Calculated properties

compound & symmetry & system & method & remark & defect formation enthalpy ΔH$_f$ [eV] \\
\hline
Mo$_3$S$_3$Br & R-3 & neutral vacant bromine site (Va$_\text{Br}$), 28-atom supercell, elemental reference states & r2SCAN & - & 3.21 \\
Hf2Zr2TiSe10 & P3m1 & neutral Zr-on-Hf antisite (site 1 of 2), 45-atom cell, from the pure elements & SevenNet-0+D3(BJ) (machine-learned potential) & - & 0.11 \\
Ti4WC4N & R-3m & neutral W vacancy, 40-atom cell, from the pure elements & SG4 & doubtful: it includes the strain energy of another functional's geometry & 4.58 \\
Pd$_{14}$ZnAs & Amm2 & neutral vacant palladium site (Va$_\text{Pd}$) (site 6 of 7), 32-atom supercell, elemental reference states & HSE06 & doubtful: it includes the strain energy of another functional's geometry & 1.15 \\
ScHf$_4$In$_5$ & P4/mmm & neutral indium-on-scandium antisite defect (In$_\text{Sc}$), 40-atom supercell, elemental reference states & MACE-MPA-0 (machine-learned potential) & - & 0.87 \\
Ti$_2$C & P-3m1 & neutral native titanium interstitial (Ti$_\text{i}$), Ti-rich case, periodic cell with 27 atoms & r²SCAN+rVV10 & - & 3.96 \\
AgCuHgSnTe$_4$ & I-4 & neutral vacant mercury site (Va$_\text{Hg}$), 32-atom supercell, elemental reference states & r²SCAN+rVV10 & doubtful & 0.97 \\
Nb2W4Mo3 & P-3m1 & neutral Nb-on-Mo antisite (next to 8 W), 36-atom cell, from the pure elements & r2SCAN & - & -0.10 \\
CaAg$_4$P$_2$ & P4$_2$/mnm & neutral silver-on-calcium antisite defect (Ag$_\text{Ca}$), 28-atom supercell, elemental reference states & r2SCAN & - & 3.85 \\
Hf3S2Se2Te2 & C2 & neutral S-on-Te antisite, 27-atom cell, from the pure elements & r²SCAN+D3(BJ) & - & -1.33 \\
Y$_2$Sc$_3$InN$_6$ & Pm & neutral vacant yttrium site (Va$_\text{Y}$) (site 1 of 2), 24-atom supercell, elemental reference states & PET-OMat-S (machine-learned potential) & - & 8.60 \\
Mg$_4$CdZnO$_6$ & C2/m & neutral zinc-on-magnesium antisite defect (Zn$_\text{Mg}$) (site 1 of 2), 24-atom supercell, elemental reference states & r2SCAN & - & 2.85 \\